First-principles data

Q: What does HSE06 ΔSCF on r²SCAN+rVV10 geometries give for a surface Zr atom (bonded to H and 6 O; 1.3 Å below the adsorbate-free surface's top heavy atom) beside the adsorbed product of the step O-Zr(C5H5)(NMe2)2* → O-ZrH(C5H5)(NMe2)* + MeN=CH2 (earlier: ZrCp(NMe2)3 binds at O-H and loses NMe2 as HNMe2) on ($\bar{1}$11)-oriented monoclinic ZrO$_{2}$ after surface hydroxylation (4.5 × 10¹⁴ OH/cm² in bridging sites) (θ = 0.75 nm⁻²) (remark: its lab check passed, but had no case like this; its calibration, in a metal, may not carry over; the product may have lower forms; less sure for a transition metal in a compound)?
A: The Zr 3d5/2 core ionization energy (relative to the vacuum level of the surface with no adsorbate, calibrated using one experimental peak) is 186.16 eV.